Calculated properties

compound, space group, theory, result, expt.
Ba₂InSn₃, "Fmmm, orthorhombic", r2SCAN, V/N 36 Å³ per atom, -
Hf₂Mn₅B₄, "Fmmm, orthorhombic", r2SCAN, elastic tensor component C44 137 GPa; elastic tensor component C55 80.1 GPa; elastic tensor component C66 135 GPa, -
PaHTeS, "R3m, rhombohedral", r²SCAN+rVV10, enthalpy of formation -1.2 eV/atom, -
Ta2Cr4C3As3, C2/c, r2SCAN, average partial charge on tantalum by Bader partitioning 1.79 e; average partial charge on chromium by Bader partitioning 1.15 e; average partial charge on carbon by Bader partitioning -1.75 e; average partial charge on arsenic by Bader partitioning -0.97 e, -
CaIn₂Bi₂, "Cmcm, orthorhombic", r²SCAN+rVV10, real part ε_1 of the complex permittivity for 633 nm light -18; imaginary part of the relative permittivity at 633 nm 28, -
Ti5Pt3, P-4m2, r2SCAN, elastic tensor component C11 311 GPa; elastic tensor component C12 125 GPa; elastic tensor component C13 117 GPa; elastic tensor component C33 364 GPa; elastic tensor component C44 73.3 GPa; elastic tensor component C66 64.1 GPa, -
marcasite-type chromium diantimonide, -, r2SCAN, maximum integrated spin magnetization within an atomic sphere 3.09 Bohr magnetons; energy of the lowest competing magnetic order relative to the lowest altermagnetic order -115 meV per magnetic atom, "ordered moment 1.94 μB (marcasite/loellingite type, for Cr, 4 K, neutron diffraction)"
Zr₂Co, "Immm, orthorhombic", r2SCAN, interband imaginary permittivity ε″ at 0.5 eV 58; interband imaginary permittivity ε″ at 0.75 eV 46; interband imaginary permittivity ε″ at 1 eV 40; interband imaginary permittivity ε″ at 1.25 eV 33; interband imaginary permittivity ε″ at 1.5 eV 30; interband imaginary permittivity ε″ at 2 eV 26, -